Simulation summary

plasma-free, thermal ALD of MnP-type RhSi on its own Si-terminated (011) face (indexed with b < a < c), dosing Rh(CH2CHCH2)(CO)2 before SiH2Cl2, doses: 10 Pa for 2 s then 100 Pa for 10 s, with 5 s purges / a mean-field microkinetic model on RPBE//rev-vdW-DF2 (worse than guessing on published processes) (remark: this model missed its lab check; growth from the precursor alone may be false; the model has no sink for the precursor's carbon, so any that stays limits growth; some by-products' volatility is assumed; unlimited, CVD-like growth from an endless supply of gas, off the film's composition, with solid C favoured) / net growth per cycle of rhodium at a deposition temperature of 300 °C 8.1 atoms/nm² / net growth per cycle of silicon at a deposition temperature of 300 °C 0.031 atoms/nm² / net growth per cycle of rhodium at a deposition temperature of 400 °C 310 atoms/nm² / net growth per cycle of silicon at a deposition temperature of 400 °C 1.2 atoms/nm²
thermal ALD of Rh on Rh(111) from [RhCl(PF3)2]2, then chd, doses: 10 Pa for 2 s then 100 Pa for 10 s, with 5 s purges, chd: 1,3-cyclohexadiene / a mean-field microkinetic model on r²SCAN+rVV10//rev-vdW-DF2 (worse than guessing on published processes) (remark: this model missed its lab check; the slab's lower magnetic state isn't used; no growth of Rh, with solid C favoured; that may be false, as this functional puts deposition too far uphill) / net growth per cycle of rhodium at a deposition temperature of 300 °C 0.027 atoms/nm²